DFT results

We ran r²SCAN on CrAlB in Cmcm and found that its reflectivity (450 nm) is 46 %, its reflectivity (550 nm) is 50 %, its reflectivity (633 nm) is 52 % and its reflectivity (650 nm) is 52 %.
We ran r²SCAN on Y2MgAl2 in #65 and found that its reflectivity (450 nm) is 46 %, its reflectivity (550 nm) is 55 %, its reflectivity (633 nm) is 63 % and its reflectivity (650 nm) is 63 %.
When CaYGa3 in #63 is calculated with r²SCAN, the reflectivity (450 nm) is 42 %, the reflectivity (550 nm) is 50 %, the reflectivity (633 nm) is 44 % and the reflectivity (650 nm) is 44 %.
We ran r²SCAN on SrRh2Si2 in #139 and found that its reflectivity (450 nm) is 40 %, its reflectivity (550 nm) is 43 %, its reflectivity (633 nm) is 46 % and its reflectivity (650 nm) is 48 %.
When Hf4Co2AsP in Pm is calculated with r²SCAN, the reflectivity (450 nm) is 43 %, the reflectivity (550 nm) is 45 %, the reflectivity (633 nm) is 46 % and the reflectivity (650 nm) is 47 %.
When hexagonal diamond Sn in #194 is calculated with r²SCAN, the reflectivity (450 nm) is 59 %, the reflectivity (550 nm) is 50 %, the reflectivity (633 nm) is 47 % and the reflectivity (650 nm) is 46 %.
We ran r²SCAN on ZrNb2Ir in #216 and found that its reflectivity (450 nm) is 63 %, its reflectivity (550 nm) is 63 %, its reflectivity (633 nm) is 64 % and its reflectivity (650 nm) is 64 %.
We ran r²SCAN on NbGaAl2 in #119 and found that its reflectivity (450 nm) is 53 %, its reflectivity (550 nm) is 50 %, its reflectivity (633 nm) is 53 % and its reflectivity (650 nm) is 53 %.